low-density a-InGaZnO<sub>4</sub> model with ρ = 4.75 g·cm⁻³, In atom (bonded to 5 O at 2.10 to 2.18 Å), defect-free, melt-quenched sample 6
functional: r²SCAN
remark: such values missed their lab check, which had only other elements; a learned potential made the glass
¹¹⁵In nuclear quadrupole coupling constant (C_Q): 243 MHz
EFG asymmetry parameter η: 0.53